Calculated properties

[HSE06 on r2SCAN geometries] amorphous InGaZnO4 cooled from the melt at 270 K/ps, In atom (bonded to 4 O; to 5 O without the defect; 2.45 Å from the defect) at an O vacancy (charge +2; the missing O was bonded to 2 In and 1 Ga; nearest metals Ga at 2.1 Å, In at 2.4 Å, In at 2.8 Å, Ga at 3.5 Å and In at 3.8 Å) (remark: such values missed their lab check, which had only other elements; a learned potential made the glass; includes a lasting rearrangement of the glass; the sign means little, as η is near 1): ¹¹⁵In quadrupole coupling C_Q (eQV_zz/h) = 463 MHz